First-principles data

compound & space group & system & theory & computed energy band gap [eV] & measured \\
\hline
6H-SiC & P63mc & under uniaxial strain of +1.6% in the [0001] direction & PBE0@PBE & 3.49 & unstrained SiC (6H, P63mc): band gap = 3.0 eV (indirect) \\